- gas-phase dissociative electron attachment e⁻ + PdF(hfac) → Pd(hfac) + F⁻, hfac: hexafluoroacetylacetonato: r2SCAN-D4//ωB97X-D3(BJ) (remark: not checked against measurements) thermochemical threshold Eth(0 K) 0.24 eV
- amorphous HfO2 film on amorphous InGaZn4O7, O vacancy with added N (charge +2; spin moment 1 μB; 0.6 Å into the amorphous HfO2 from the interface; nearest its centre are N at 0.0 Å, O at 1.4 Å and Ga at 2.0 Å) in a stack: PBEsol on HSE06 geometries (remark: atoms' shifts narrowly missed their lab check; one small model of the interface; includes a wider rearrangement of the stack) defect-induced O 1s BE shift without final-state effects (one atom 3.2 Å from the defect center, lower signed value of the 2 site types there) 0.17 eV, defect-induced O 1s XPS binding energy shift in the initial-state approximation for the one atom of the higher-valued of 2 types located 3.2 Å from the center of the defect 0.29 eV, initial-state Hf 4f BE with the defect minus that without it, for one atom 3.3 Å from the defect center 0.13 eV, initial-state O 1s BE with the defect minus that without it, for one atom 3.3 Å from the defect center 0.30 eV
- gas-phase dissociative electron attachment e⁻ + CrO2(OH)(OtBu) → CrO2(OH) + OtBu⁻: r2SCAN-D4//ωB97X-D3(BJ) (remark: not checked against measurements; the double hybrid and the other functionals disagree) thermochemical threshold Eth(0 K) 1.79 eV
- isolated Au adatom on Ag(111) under 1.5% biaxial compressive strain: GGA-PBEsol (remark: the same calculation in r2SCAN+rVV10 missed its lab check on metal adatoms) Eb of the adatom relative to the free atom (negative = bound) -2.911 eV
- gaseous BMe2(OSiH3), name: dimethyl(siloxy)borane: binary-encounter-Bethe (BEB) theory on G0W0 levels//ωB97X-D3(BJ) (remark: not checked against measurements) k_ion (Maxwellian electrons, kBT = 2 eV) 1.9e-16 m³/s, k_ion (Maxwellian electrons, kBT = 3 eV) 2e-15 m³/s, k_ion (Maxwellian electrons, kBT = 5 eV) 1.6e-14 m³/s, k_ion (Maxwellian electrons, kBT = 10 eV) 9.1e-14 m³/s
- hexafluoroacetylacetone (enol) adsorbed on fluorinated bixbyite In2O3(111), with 3.4 bridging F per nm², coverage 0.56 per nm², intact: r2SCAN+rVV10 (remark: at best metastable, as a reacted form is lower in r2SCAN+rVV10; a bond of the surface opens) shortest adsorbate–surface C–In distance 2.33 angstrom, shortest adsorbate–surface O–In distance 2.23 angstrom, shortest adsorbate–surface C–O distance 1.40 angstrom, largest C-C bond length change upon adsorption 0.150 angstrom, largest change in C–O bond distance upon adsorption 0.112 angstrom, largest change in C–F bond distance upon adsorption 0.021 angstrom
- zinc- and hafnium-codoped wurtzite GaN, with 8.33% and 8.33% of cation sites occupied, respectively, (0001) film, 0% biaxial strain, Ga40Zn4Hf4N48 SQS cell, homogeneous polarization switching via the h-BN-like structure: GGA-PBEsol (remark: the same calculation in r2SCAN+rVV10 missed its lab check; real films switch at far lower fields) intrinsic coercive field from the maximum slope of the switching path, forward 35.2 MV/cm, backward intrinsic coercive field (maximum-slope estimate from the switching path) 34.8 MV/cm
- quartz (O2Si) [P3221, no. 154], v_O–C_Si pair, total magnetization (μB): 1 for q = +1, 0 for q = 0, metastable minimum for q = 0: DD-r2SCAN + one-dimensional multiphonon theory with HSE06 coupling (remark: one charge is never the lowest (negative U); one vibration describes it poorly; other routes probably dominate; such values missed their lab check badly, and real capture can be far faster) σp(T = 300 K) for direct multiphonon capture of a hole at a defect of charge 0 4.8e-18 cm²
- clean Ru(0001) surface, band of the antisymmetric C-H stretch of CH2 bonded to N and Ru (one mode per cell) at the reacting site after the step NMe2* → MeN=CH2* + H* (earlier: NMe2 is adsorbed alone), 1.0 nm² supercell: rev-vdW-DF2 (remark: not checked against measurements; the product may have lower forms) infrared intensity per cell for polarization perpendicular to the surface 0.0 km/mol
- Si dangling bond back-bonded to three C atoms near the SiO2/4H-SiC(11-20) interface, 0.8 Å into the 4H-SiC from interface 1, total charge 0, reaction: Si-H + H′2 → Si-H′ + HH′: HSE (remark: one path at one site in one model; an end point may not be fully relaxed; the products have a lower arrangement; this method missed its lab check) reverse activation energy 2.49 eV, ΔE = E_final − E_initial 0.12 eV
- initially bare Si(111), with adatoms and rest atoms (2×2), after adsorbing 7.8 F per nm², reaction HF(g) → F(surface) + 1/2 H2(g), 1.53 nm² cell: HSE06//r2SCAN+rVV10 (remark: r2SCAN+rVV10 missed its lab check on metals; a rebuilt layer, which a real surface needn't reach) integral reaction energy at this coverage, averaged from zero coverage -1.75 eV
- amorphous Ga-Zn oxide (Ga:Zn = 1:5), Ga atom (bonded to 4 O; 2.89 Å from the defect) at an O vacancy holding one H (charge +1; as H on metal; the missing O was bonded to 1 Ga and 2 Zn; nearest metals Zn at 1.7 Å, Zn at 1.8 Å, Ga at 2.9 Å, Zn at 3.0 Å and Zn at 3.5 Å): r²SCAN (remark: not checked against measurements; a learned potential made the glass; without the cell's charged background, about 0.2 eV higher per unit of positive charge; with the core hole its sign may differ) initial-state chemical shift of the Ga 1s binding energy from its mean in the defect-free film 0.41 eV, Ga 1s binding energy shift without final-state effects, relative to the same atom in the absence of the defect 0.40 eV
- bare GaN(10-10), C atom (bonded to 3 H and In; C-In 2.17 Å) of intact adsorbed InMe3, coverage 1.01 per nm²: r2SCAN ΔSCF on r2SCAN+rVV10 geometries (remark: its lab check passed, but had no case like this; at best metastable, as a reacted form is lower) binding energy Eb of the carbon 1s level with respect to the vacuum level of the surface without adsorbates (calibrated to one measured line) 288.25 eV
- unsaturated bond on a Si atom bonded to three N atoms, close to the interface of Si3N4 on the polar faces of Al0.25Ga0.75N, 1.0 Å into the amorphous Si3N4 from interface 2, the N face, (000-1), of Al0.25Ga0.75N against Si3N4, total charge 0, reaction: Si-H + HF → Si-F + H2: RPBE (remark: one path at one site in one model; not checked against measurements) activation energy of the forward reaction 1.82 eV, reverse activation energy 1.49 eV, ΔE = E_final − E_initial 0.33 eV
- Mo [Im-3m, no. 229], randomly distributed substitutional F on Mo sites, 12.0 defects per 100 lattice sites: GGA-PBEsol (remark: the lattice partly rebuilt itself on relaxing) typical F–F nearest-neighbor distance 2.36 angstrom, typical shortest F–Mo distance for each F atom 2.14 angstrom, typical Mo–Mo nearest-neighbor distance 2.62 angstrom
- the transition state of the gas-phase abstraction W((CH3)3CN)2(N(CH3)2)2 + OH → W(CH3C(CH2)(CH3)N)((CH3)3CN)(N(CH3)2)2 + H2O, doublet path: ωB97X-D3(BJ) bond-breaking C···H distance 1.23 angstrom, C-H Mayer bond order (breaking bond) 0.67, length of the forming O–H bond 1.31 angstrom, Mayer bond order of the developing oxygen–hydrogen bond 0.41